DFT results

At the r2SCAN level, VFeRhPt (space group Pmmm) shows an elastic constant (C11) of 355 GPa, an elastic constant (C12) of 159 GPa, an elastic constant (C13) of 160 GPa, an elastic constant (C22) of 313 GPa, an elastic constant (C23) of 167 GPa and an elastic constant (C33) of 313 GPa. At the r2SCAN level, CaBe2Ge2-type HoIr₂Si₂ shows a shear modulus of 70.1 GPa, a Young's modulus of 188 GPa, a Poisson ratio of 0.34, a density of 12.2 g/cm³, a hydrostatic bulk modulus of 198 GPa and a universal anisotropy index of 0.02.